Compound & Symmetry & Case & Theory & Remark & Result \\
\hline
tetragonal Ca2Ni2O5 & P4/mmm, No. 123 & - & r2SCAN & doubtful & electronic density of states near the Fermi level (within about 0.2 eV) 0.410 states/eV per atom \\
LuNiP2 & P4/nmm & - & HISS & - & electronic density of states near the Fermi level (within about 0.2 eV) 0.366 states/eV per atom \\
Ti3VN4 & Cmmm & -1.5% biaxial strain in the (001) plane & rSCAN & - & electronic density of states near the Fermi level (within about 0.2 eV) 0.460 states/eV per atom \\
cubic ordered Nb3Al0.5Ga0.5 & Pm-3, No. 200 & - & MS2 & - & electronic density of states near the Fermi level (within about 0.2 eV) 1.421 states/eV per atom \\
orthorhombic CsPb2Rb3Sb4 & Amm2, No. 38 & same cell size and shape as CsRb3Pt2Sb4 & PBEsol & doubtful & electronic density of states near the Fermi level (within about 0.2 eV) 0.757 states/eV per atom \\
cubic CLu3Tl & Pm-3m, No. 221 & - & PBEsol & - & electronic density of states near the Fermi level (within about 0.2 eV) 0.118 states/eV per atom \\
FePt5 & C2/m & +1% biaxial strain in the (100) plane & PBEsol & - & electronic density of states near the Fermi level (within about 0.2 eV) 1.084 states/eV per atom; spin polarization near EF -8.42 %; maximum local spin moment 3.140 μB; strain energy Es 2.632 meV per atom; mean biaxial stress (tension positive) 2.773 GPa \\
orthorhombic C2N3Ti5 & Immm, No. 71 & (001) biaxial strain, ε = -3% & HSE06 & - & electronic density of states near the Fermi level (within about 0.2 eV) 0.275 states/eV per atom; strain energy Es 36.91 meV per atom; mean biaxial stress (tension positive) -21.66 GPa \\
trigonal NTa2 & P-31m, No. 162 & uniaxial [1-100] strain of +1.2% & r2SCAN & - & electronic density of states near the Fermi level (within about 0.2 eV) 0.330 states/eV per atom; strain energy Es 2.052 meV per atom; axial stress under uniaxial loading (tensile positive) 4.426 GPa \\
Rh4NiCu5 & P3m1 & - & LDA & - & electronic density of states near the Fermi level (within about 0.2 eV) 1.054 states/eV per atom; spin polarization near EF -11.59 %; maximum local spin moment 0.553 μB \\
tetragonal CFe2 & I4/mcm, No. 140 & at 12 GPa & PBEsol & - & electronic density of states near the Fermi level (within about 0.2 eV) 0.970 states/eV per atom; spin polarization near EF -20.12 %; maximum local spin moment 1.479 μB; magnetocrystalline anisotropy per atom (positive favours an easy axis over an easy plane) -0.003 meV per atom; magnetocrystalline anisotropy energy density (positive for an easy axis) -0.059 MJ/m³; local orbital moment on the most magnetic species 0.021 μB \\
cubic Mo2Ta & Fd-3m, No. 227 & - & LDA & - & electronic density of states near the Fermi level (within about 0.2 eV) 1.093 states/eV per atom \\